DFT results

Q: What does PBEsol give for MgZn2Se3 (Cmc21) (remark: without LO-TO splitting)?
A: The highest zone-center phonon is 278 cm⁻¹.

Task: estimate the PET-OMat-S (machine-learned potential) result for Ta3Mn3Ir3Al2Tl (Imm2) (remark: without LO-TO splitting).
Answer: highest zone-center phonon 315 cm⁻¹